Crystal; Space group; System; Theory; Magnetic ions' share of the states at the poorer edge of that gap [%]
α-MoCl₃; -; -; PBEsol+DMFT at 600 K; 76
NiNaO₂; Cmcm; double counting: following, kelvin: 600; PBEsol+DMFT at 600 K; 52
VMn₂O₄; Imma; double counting: following, kelvin: 600; PBEsol+DMFT at 600 K; 84
Mn₂MgSr₂As₂O₂; I4/mmm; double counting: following, kelvin: 600; PBEsol+DMFT at 600 K; 40
T-La2CuO4; I4/mmm; double counting: following, kelvin: 600; PBEsol+DMFT at 600 K; 41
CrMnSr₂O₆; Fm3̄m; double counting: following, kelvin: 600; PBEsol+DMFT at 600 K; 0.0
Fe₃Ca₂O₇; P1̄; double counting: following, kelvin: 600; PBEsol+DMFT at 600 K; 27
CrRuCl6; C2; double counting: following, kelvin: 600; PBEsol+DMFT at 600 K; 74